First-principles data

crystal, system, functional, remark, VBM relative to the vacuum level above [eV], conduction band edge with respect to the vacuum level above the slab [eV]
a 4-layer stack of WSe2 in AbA BcB CaC AcA stacking, "sites lettered from the bottom, anions in capitals", optB86b-vdW, not checked against measurements, -5.092, -3.982